First-principles data

[DFT (PBEsol)] WSi2 (tungsten disilicide) (I4/mmm), random distribution of tungsten vacancies, 3.2 defects per 100 lattice sites, i.e. 10% of the W sublattice: typical distance from W to the nearest W = 3.17 Å, typical distance from W to the nearest Si = 2.58 Å, typical distance from Si to the nearest Si = 2.58 Å